Computed values

| compound | symmetry | system | theory | remark | lead of parallel spins by the RPA [meV per magnetic atom] |
|---|---|---|---|---|---|
| NiH₆C₄O₆ | P2₁/c | - | the RPA on the spins' coupling (on r2SCAN+U's orbitals) | - | -8 |
| ZrVO₄ | P2/c | - | the RPA on the spins' coupling (on r2SCAN+U's orbitals) | too small to rank the orders | -2 |
| TlFeF₆ | R-3 | - | the RPA on the spins' coupling (on r2SCAN+U's orbitals) | too small to rank the orders | -5 |
| MnP4O11 | P21/c | - | the RPA on the spins' coupling (on r2SCAN+U's orbitals) | too small to rank the orders | 0.0 |
| LiNiSnO4 | Imma | u: 2.0 | the RPA on the spins' coupling (on r2SCAN+U's orbitals) | - | -6 |
| FeSiO₃ (iron(II) metasilicate) | C2/c | - | the RPA on the spins' coupling (on r2SCAN+U's orbitals) | too small to rank the orders | -1 |
| hedenbergite (CaFeSi₂O₆) | - | - | the RPA on the spins' coupling (on r2SCAN+U's orbitals) | too small to rank the orders | 0.0 |
| K2FeO4 | Pnma | - | the RPA on the spins' coupling (on r2SCAN+U's orbitals) | - | -5 |
| KFeP₂O₇ (potassium iron(III) diphosphate) | P2₁/c | - | the RPA on the spins' coupling (on r2SCAN+U's orbitals) | - | -6 |
| CuV₂O₆ (copper(II) metavanadate) | P-1 | - | the RPA on the spins' coupling (on r2SCAN+U's orbitals) | too small to rank the orders | 0.0 |
| Ca(VO)₂(PO₄)₂ | Fdd2 | - | the RPA on the spins' coupling (on r2SCAN+U's orbitals) | too small to rank the orders | 0.0 |
| AgFe(SeO₄)₂ | C2/m | - | the RPA on the spins' coupling (on r2SCAN+U's orbitals) | - | -7 |